First-principles data

At the PET-MAD-S 1.6+D3(BJ) (machine-learned potential) level, SnHfSSe3 (space group P3m1) shows a formation energy of -1.1 eV/atom.

According to LDA, Co3NiSiSn (space group P3m1) (remark: doubtful: it includes the strain energy of another functional's geometry) has a formation energy of -0.2 eV/atom.

At the LDA level, LiInF4 (space group R-3m) (remark: doubtful: it includes the strain energy of another functional's geometry) shows a formation energy of -2.7 eV/atom.

At the rVV10 level, AuGaSb2Te5 (space group P-3m1) (P-3m1 chemical order, 33% hetero-pairs) shows a formation energy of -0.1 eV/atom.

According to PET-OMat-S (machine-learned potential), Ge2PdRu (space group P21) has a formation energy of -0.3 eV/atom.

According to r²SCAN, BiCoZr (space group F-43m) has a formation energy of -0.5 eV/atom.

At the GGA-PBE level, CuCd2Al (space group Pm) (remark: doubtful: it includes the strain energy of another functional's geometry) shows a formation energy of 0.0 eV/atom.

At the MACE-MPA-0 (machine-learned potential) level, O2SnZn (space group P4mm) (remark: doubtful: it includes the strain energy of another functional's geometry) shows a formation energy of -1.2 eV/atom.

At the GGA-PBEsol level, cubic Na3PSe4 (remark: doubtful: it includes the strain energy of another functional's geometry) shows a formation energy of -0.7 eV/atom.

According to vdW-DF2, AgGeHf (space group I4/mmm) (remark: doubtful: it includes the strain energy of another functional's geometry) has a formation energy of 0.0 eV/atom.

According to GGA-PBE, Al2Bi2Ga2Se9 (space group Pbam) (remark: doubtful: it includes the strain energy of another functional's geometry) has a formation energy of -0.5 eV/atom.

At the GGA-PBE level, BrF6Li (space group R-3) (remark: doubtful: it includes the strain energy of another functional's geometry) shows a formation energy of -1.4 eV/atom.

At the optB88-vdW level, N2NbTi (space group I41/amd) shows a formation energy of -1.5 eV/atom.

Measurements on O3W (Pm-3m) find a formation enthalpy of -843 kJ/mol (ReO3 type). According to GGA-PBEsol, ReO3-type O3W (remark: doubtful: it includes the strain energy of another functional's geometry) has a formation energy of -2.2 eV/atom.

According to PW91, CuScO2 (space group P-6m2) has a formation energy of -2.1 eV/atom.

According to PET-OMAD-S (machine-learned potential), AlAsPSb (space group Pmm2) has a formation energy of -0.1 eV/atom.

At the PBE+U level, CoO4RbSi (space group Pnma) shows a formation energy of -2.3 eV/atom.

At the vdW-DF-C09 level, ClCs2F (space group P4/mbm) shows a formation energy of -2.7 eV/atom.

At the GGA-PBE level, HfNbO8TaV (space group Cmm2) shows a formation energy of -2.8 eV/atom.

At the AM05 level, Ni3SnBi (space group P-6m2) (remark: doubtful: it includes the strain energy of another functional's geometry) shows a formation energy of 0.0 eV/atom.

At the LDA level, TiP2S6 (space group Fdd2) (remark: doubtful: it includes the strain energy of another functional's geometry) shows a formation energy of -0.7 eV/atom.

At the r²SCAN level, Ge2SbTe5Y (space group P3m1) (remark: doubtful: it includes the strain energy of another functional's geometry) shows a formation energy of -0.5 eV/atom.

At the rSCAN level, AuIn4Pd3 (space group P3m1) (remark: doubtful: it includes the strain energy of another functional's geometry) shows a formation energy of -0.2 eV/atom.

According to SevenNet-0 (machine-learned potential), Ca3S4Zn (space group Pm-3m) has a formation energy of -1.7 eV/atom.

At the MACE-MPA-0 (machine-learned potential) level, HfO7SiY2 (space group Cm) shows a formation energy of -3.5 eV/atom.

According to revTPSS, TiRuO3 (space group R3c) (remark: doubtful: it includes the strain energy of another functional's geometry) has a formation energy of -2.0 eV/atom.

At the LDA level, S4SnV (space group C2/m) (remark: doubtful) shows a formation energy of -0.7 eV/atom.

According to GGA-PBE, AsGa5N4 (space group R3m) has a formation energy of -0.3 eV/atom.

At the PBEsol+D3(BJ) level, a sheet of Zn3Pb2SiCl18 shows a formation energy of -1.0 eV/atom.

At the MACE-MPA-0 (machine-learned potential) level, Ta2WAl9 (space group Fmmm) shows a formation energy of -0.3 eV/atom.

At the PET-OMat-S (machine-learned potential) level, TaCu (space group Pm-3m) (started as P4/mmm) shows a formation energy of 0.2 eV/atom.

At the PBE+U level, Bi2Cs2O7V2 (space group Imm2) shows a formation energy of -1.9 eV/atom.